Computed values

KCuZrSe3 in Cmcm was studied in DFT-r2SCAN, where its elastic constant (C11) equals 104 GPa, its elastic constant (C12) equals 17.1 GPa, its elastic constant (C13) equals 15.0 GPa, its elastic constant (C22) equals 42.5 GPa, its elastic constant (C23) equals 15.8 GPa and its elastic constant (C33) equals 124 GPa.
Within r2SCAN+rVV10, PaTa6Cl18 in R-3 is found to have an elastic constant (C15) of -4.4 GPa.
Li7Nb8O24 in P1 was studied in DFT-r2SCAN, where its elastic constant (C44) equals 65.2 GPa, its elastic constant (C55) equals 58.0 GPa, its elastic constant (C66) equals 67.9 GPa, its elastic constant (C14) equals -4.8 GPa, its elastic constant (C15) equals 7.1 GPa and its elastic constant (C16) equals 7.3 GPa.
ZnCrF5 in C2/c was studied in r2SCAN+U (remark: elastically unstable), where its elastic constant (C11) equals 165 GPa, its elastic constant (C12) equals 28.3 GPa, its elastic constant (C13) equals 77.0 GPa, its elastic constant (C22) equals 125 GPa, its elastic constant (C23) equals 39.8 GPa and its elastic constant (C33) equals 158 GPa.
CaYV2O6 in Pc was studied in r2SCAN+U, where its elastic constant (C11) equals 304 GPa, its elastic constant (C12) equals 148 GPa, its elastic constant (C13) equals 123 GPa, its elastic constant (C22) equals 290 GPa, its elastic constant (C23) equals 117 GPa and its elastic constant (C33) equals 339 GPa.
AgC4N3 in Ima2 was studied in r2SCAN+rVV10, where its elastic constant (C44) equals 9.5 GPa, its elastic constant (C55) equals 0.7 GPa and its elastic constant (C66) equals 4.9 GPa.
Within DFT-r2SCAN, WSb2O6 in P-1 is found to have an elastic constant (C45) of 1.0 GPa, an elastic constant (C46) of -2.5 GPa and an elastic constant (C56) of -2.8 GPa.
Mn3Se2S2 in P-1 was studied in DFT-r2SCAN, where its elastic constant (C45) equals -1.5 GPa, its elastic constant (C46) equals 5.4 GPa and its elastic constant (C56) equals 0.2 GPa.